Crystal & Space group & Case & Theory & Remark & Result \\
\hline
isolated slab with 6 metal-atom layers built from bulk antipolar Pbca HfO₂ in the (100) orientation & - & indexed on a 10.0 × 5.2 × 5.0 Å cell, with 1 × (3 O replaced by 2 N) on each face per 26 Å² cell & LDA on r²SCAN+rVV10 geometries & not checked against measurements & surface energy per unit area (mean of both faces, relative to the crystal and free NH3 and H2O at 0 K) 5.3 J/m^2; ΔE vs. bulk m-phase (P21/c) and free NH₃ and H₂O at 0 K 1479.4 meV per cation; total energy of the corresponding bulk phase relative to the bulk m-phase (P21/c) 28.9 meV per cation; reaction energy per 3 O replaced by 2 N in the bare film, consuming NH₃ and releasing H₂O (negative if favorable) 5.145 eV; size of the vacuum-level shift from one face to the other 0.00 eV \\
slab model of the orthorhombic Pca21 ZrO₂ (010) surface (free-standing, 8 cation layers) & - & polar axis c, with 2 × (O replaced by 2 F) on each face per 27 Å² cell & one-shot HSE06 on r²SCAN+rVV10 orbitals and geometries & not checked against measurements & surface energy per unit area (mean of both faces, relative to the crystal and free HF and H2O at 0 K) -1.1 J/m^2; ΔE vs. bulk m-phase (P21/c) and free HF and H₂O at 0 K -164.7 meV per cation; total energy of the corresponding bulk phase relative to the bulk m-phase (P21/c) 62.4 meV per cation; total-energy change per oxygen atom of the bare film replaced by 2 F, with uptake of HF and release of H₂O (exothermic if negative) -2.372 eV; change in ionization potential relative to the bare film (from the bulk VBM, averaged over both surfaces) 0.28 eV \\
isolated slab with 8 metal-atom layers built from bulk P42/nmc Hf₀.₅Zr₀.₅O₂ in the (100) orientation & - & indexed on a 3.6 × 3.6 × 5.2 Å cell, Hf and Zr in alternate planes, with 4 H2O taken up on each face per 37 Å² cell & LDA on r²SCAN+rVV10 geometries & the same calculation in r2SCAN+rVV10 missed its lab check & surface energy per unit area (mean of both faces, relative to the crystal and free H2O at 0 K) -0.9 J/m^2 \\
orthorhombic NiSi & Pnma, orthorhombic & (111) surface plane, outer planes as cut: Si/Ni/Si2/Ni at depths of 0.0/0.2/0.4/0.6 Å, axes: 5.2 × 3.4 × 5.6 Å & RPBE//rev-vdW-DF2 & not checked against measurements & surface energy per unit area (at mid-range chemical potentials) 1.4 J/m^2 \\
freestanding anatase (I41/amd) TiO₂ (001) slab with 6 cation layers & - & 2×2 cell, with 1 × (O replaced by 2 F) on each face per 57 Å² cell & r²SCAN+rVV10 & not checked against measurements & surface energy per unit area (mean of both faces, relative to the crystal and free HF and H2O at 0 K) 0.7 J/m^2; total-energy change per oxygen atom of the bare film replaced by 2 F, with uptake of HF and release of H₂O (exothermic if negative) -2.330 eV; size of the vacuum-level shift from one face to the other 0.00 eV; change in ionization potential relative to the bare film (from the bulk VBM, averaged over both surfaces) 0.77 eV \\